DFT results

GaIrV (P-62m, #189) by PBEsol+DMFT => maximum dynamically screened moment of a d shell in the paramagnetic state 0.312 μB, largest instantaneous d-shell moment m_inst 1.901 μB, QP mass enhancement 1.291
Co4Ge (I4/m) by PBEsol+DMFT => maximum dynamically screened moment of a d shell in the paramagnetic state 0.591 μB, largest instantaneous d-shell moment m_inst 1.537 μB, QP mass enhancement 1.995
CoFe3Ni2 (Pmmm, #47) by PBEsol+DMFT => maximum dynamically screened moment of a d shell in the paramagnetic state 2.058 μB, largest instantaneous d-shell moment m_inst 2.489 μB
FeMn3Ti2 (R-3m, #166) by PBEsol+DMFT => maximum dynamically screened moment of a d shell in the paramagnetic state 0.521 μB, largest instantaneous d-shell moment m_inst 2.051 μB, QP mass enhancement 1.549
AgMn2GaTe4 (I-42m), on the lattice of AgMn2InTe4 by PBEsol+DMFT => maximum dynamically screened moment of a d shell in the paramagnetic state 4.835 μB, largest instantaneous d-shell moment m_inst 4.852 μB
B2 RuTi (Pm-3m, #221) by PBEsol+DMFT => maximum dynamically screened moment of a d shell in the paramagnetic state 0.024 μB, largest instantaneous d-shell moment m_inst 1.555 μB, QP mass enhancement 1.116
L12 CrNi3 (Pm-3m, #221), [001] axis strained uniaxially by +1% by PBEsol+DMFT => maximum dynamically screened moment of a d shell in the paramagnetic state 2.713 μB, largest instantaneous d-shell moment m_inst 3.209 μB
B4Ni2Ta (Immm, #71) by PBEsol+DMFT => maximum dynamically screened moment of a d shell in the paramagnetic state 0.063 μB, largest instantaneous d-shell moment m_inst 1.058 μB, QP mass enhancement 1.179